Q: What does GGA-PBE give for Sn substituting for In (site 2 of 2) in Sc2In2AlGaN6 (space group Pmm2) (substitution level 1/4)?
A: The substitution energy is 1.2 eV.

Task: estimate the HSE06 result for ZnCdCu2F8 (space group I422).
Answer: magnetization M 0.2 μB/atom

Q: What does AM05 give for the (111) face of tungsten (W) (21.1 Å thick film)?
A: The D(E_F) is 0.387 states/eV per atom.

Q: What does PBE+D3(BJ) give for neutral antisite Al on the P sublattice in ordered AlP0.5As0.5 (space group P-4m2) (32-site supercell)?
A: The calculated widest DOS gap near the Fermi level E_F is 0.233 eV and the calculated HOMO-LUMO gap is 0.000 eV.

Task: estimate the GGA-PBE result for the (001) face of hessite (silver(I) telluride) (7.7 Å thick film).
Answer: surface energy per unit area 0.1 J/m^2

Task: estimate the PET-MAD-S 1.6+D3(BJ) (machine-learned potential) result for a free-standing 2D crystal of ordered W0.5Mo0.5S1.5Se0.5 (space group Pm) (3-layer-thick film).
Answer: cleavage energy E_cl 0.5 J/m^2

Task: estimate the r²SCAN result for the neutral Al vacancy (site 2 of 3) in GaAl5P2As4 (space group Cm) (relative to the pure elements, supercell of 36 atoms) (remark: doubtful: it includes the strain energy of another functional's geometry).
Answer: defect formation enthalpy ΔH_f 5.1 eV

Q: What does GGA-PBE give for the neutral Sn vacancy in a sheet of tin(IV) sulfide (SnS2) (36-site supercell)?
A: The valence band maximum below the vacuum level is 6.3 eV.

Task: estimate the HSE06@PBE result for the (010) surface of YTlBr4 (space group Cmmm) (15.7 Å film).
Answer: E_vac − E_CBM 3.0 eV

Q: What does HSE06@PBE give for a free-standing 2D crystal of ordered W0.25Mo0.75S2 (space group Pm) (1L)?
A: The calculated direct band gap is 2.408 eV.

Task: estimate the GGA-PBEsol result for neutral antisite Ga on the Sb sublattice (site 3 of 6) in GaAl5Sb6 (space group Pm) (relative to the pure elements, supercell of 24 atoms).
Answer: defect formation enthalpy ΔH_f 1.7 eV

Task: estimate the GGA-PBEsol result for the InGaAlAs3 (010) surface (space group Imm2) (4.1 Å thick film).
Answer: average nearest-neighbor distance 2.445 Å, film thickness t from the outermost nuclear positions 3.029 Å and smallest interatomic separation 2.405 Å

Task: estimate the LDA result for a free-standing 2D crystal of SnCuO2 (space group P4mm) (2-layer-thick film) (remark: doubtful).
Answer: vacuum work function 5.3 eV

Q: What does LDA give for a slab model of the (110) surface of copper (Cu) (around 9 Å in thickness)?
A: The vacuum work function is 4.7 eV.

Q: What does GGA-PBE give for As substituting for Sn (next to 4 Hf, 4 Ni and 2 Ti) in HfTiNi2Sn2 (space group Pmn21) (1 in 8)?
A: The substitution energy is -0.2 eV.

Task: estimate the PBEsol0 result for the neutral Sn vacancy in ordered Sn0.25Si0.75 (space group Pmn21) (32-site supercell) (remark: doubtful).
Answer: net spin magnetization integrated over the cell 0.250 μ_B and maximum spin magnetic moment on a single atom 0.196 μ_B

Q: What does r²SCAN give for the KSrCO3F (11-20) surface (space group P-6m2) (13.1 Å thick film)?
A: The surface energy per unit area is 0.5 J/m^2.

Task: estimate the GGA-PBEsol result for the InGaTe5 (100) surface (space group I-4) (7.9 Å thick film).
Answer: calculated VBM–CBM gap 1.2 eV

Task: estimate the GGA-PBEsol result for a slab model of the (001) surface of ordered PtGe0.5Si0.5 (roughly 7 angstroms thick, using the ordered phase's crystallographic axes).
Answer: cell parameter a 5.679 Å, unit-cell parameter b 6.005 Å, average nearest-neighbor distance 2.396 Å and z_max − z_min of the atomic positions 5.827 Å

Q: What does LDA give for the Ba2SrSi6 (010) surface (space group C2/m) (6.0 Å thick film)?
A: The calculated VBM–CBM gap is 0.0 eV.

Q: What does GGA-PBEsol give for N substituting for O (site 2 of 3) in thortveitite-type indium disilicate (14.3% N-doped)?
A: The net spin magnetization integrated over the cell is 1 μ_B and the maximum spin magnetic moment on a single atom is 0.496 μ_B.

Task: estimate the GGA-PBE result for Se substituting for Sb (site 3 of 6) in InAlSb2 (space group P3m1) (1 in 18) (remark: doubtful: it includes the strain energy of another functional's geometry).
Answer: substitution energy -0.4 eV

Task: estimate the GGA-PBE result for Pb substituting for Ga (next to 1 Al and 3 Se) in a sheet of Al4Ga2Te3Se3 (25% Pb).
Answer: z_max − z_min of the atomic positions 5.151 Å, average of the 4 shortest interatomic distances from the doping site 2.914 Å and per-atom area change ΔA/A_0 3.392 %

Q: What does GGA-PBEsol give for neutral antisite Fe on the Al sublattice in L12 AlFe3 (32-site supercell)?
A: The mean outward NN displacement Δr around the defect is -0.003 Å and the maximum host-atom displacement is 0.003 Å.